DFT results

When Ag₂ZnSeBr₂ (Cmc2₁, no. 36) is calculated with r2SCAN+rVV10, the Ag-site Vzz is -8.56 ×10²¹ V/m², the asymmetry parameter of the electric field gradient at Ag is 0.68, the Zn-site Vzz is -4.24 ×10²¹ V/m², the asymmetry parameter of the electric field gradient at Zn is 0.60, the absolute value of the nuclear quadrupole coupling constant of zinc is 12.5 MHz and the highest nuclear quadrupole resonance frequency of zinc is 3.54 MHz.
We ran r2SCAN+U on NiV2O6 (P42/mnm) and found that its Ni-site Vzz is -1.02 ×10²¹ V/m², its asymmetry parameter of the electric field gradient at Ni is 0.87, its absolute value of the nuclear quadrupole coupling constant of nickel is 3.98 MHz, its highest nuclear quadrupole resonance frequency of nickel is 2.23 MHz, its V-site Vzz is 3.07 ×10²¹ V/m² and its asymmetry parameter of the electric field gradient at V is 0.45.
When Zn₄GaAl intermetallic (F-43m, no. 216) is calculated with DFT-r2SCAN, the Zn-site Vzz is -2.92 ×10²¹ V/m², the asymmetry parameter of the electric field gradient at Zn is 0.00, the absolute value of the nuclear quadrupole coupling constant of zinc is 8.62 MHz, the highest nuclear quadrupole resonance frequency of zinc is 2.58 MHz, the Ga-site Vzz is 0.00 ×10²¹ V/m² and the Al-site Vzz is 0.00 ×10²¹ V/m².
When V₂Mo₅Cr intermetallic (Pbam, no. 55) is calculated with DFT-r2SCAN, the V-site Vzz is 0.26 ×10²¹ V/m², the asymmetry parameter of the electric field gradient at V is 0.77, the absolute value of the nuclear quadrupole coupling constant of vanadium is 0.325 MHz, the highest nuclear quadrupole resonance frequency of vanadium is 0.065 MHz, the Cr-site Vzz is 1.32 ×10²¹ V/m² and the asymmetry parameter of the electric field gradient at Cr is 0.18.